Calculated properties

Ba2SrRuS6 (R-3)
functional: DFT (PBEsol)
atomic volume: 24.9 A^3/atom

vanadium diselenide (VSe2) (R-3m), on the lattice of SnSe2
functional: r²SCAN+D3(BJ)
average nearest-neighbour interatomic distance: 2.589 angstrom
mean V-site bond distance (CN = 6): 2.591 angstrom

Sn3SiS4Se4 (P2/m), +1.5% biaxial strain in the (100) plane, other dimensions held
functional: rev-vdW-DF2
directional harmonic mean hole mass ⟨1/mh*⟩⁻¹: 0.854 m₀
energy relative to the unstrained structure: 4.651 meV per atom
direction-averaged in-plane stress σip (positive for tension): 2.101 GPa

distrontium iridium tetroxide (Sr2IrO4) (I4/mmm)
functional: DFT (LDA)
formation enthalpy: -2.47 eV per atom